{"formula": "t-BaTiO3(001) (space group P4mm) between VN(001) electrodes in short circuit", "case": "17 cation planes thick, ending in TiO2, rock-salt VN strained to fit the film, abrupt single-domain model, at the interface that the polarization points toward", "xc": "r2SCAN+rVV10", "remark": "not checked against measurements", "number of contacts from film Ti to electrode V, normalized by interface area [per nm²]": 25.4, "closest Ti(film)···V(electrode) contact [Å]": 2.81, "average contact length d_avg from titanium in the film to vanadium in the electrode [Å]": 2.81}